Computed values

r2SCAN gives PtSi (platinum monosilicide) (Pnma, #62) (MnP structure with b < a < c, under uniaxial tensile stress in the [001] direction) (remark: not checked against measurements; in r2SCAN the structure is unstable, or nearly so, even before it's strained; earlier instabilities weren't tested) a nominal tensile strain at the stress maximum of 12.5 %.

RPBE predicts that W5Si3 (I4/mcm) (W5Si3-type structure, in tension along [110], other stresses relaxed) (remark: not checked against measurements; in r2SCAN an instability sets in before the peak) has a nominal tensile strain at the stress maximum of 15 %.